First-principles data

Task: estimate the r2SCAN+SOC result for KLi2Ag2NBr2 in R-3m (remark: doubtful: it includes the strain energy of another functional's geometry).
Answer: ΔH_mix relative to KLi4NBr2 (R-3m) and KAg4NBr2 (R-3m) 43.16 meV per atom

Q: What does GGA-PBEsol give for KLi3AgNBr2 in #160 (remark: doubtful: the cell and its end members may not have kept one structure)?
A: The ΔH_mix relative to KLi4NBr2 (R-3m) and KAg4NBr2 (R-3m) is -50.9 meV per atom.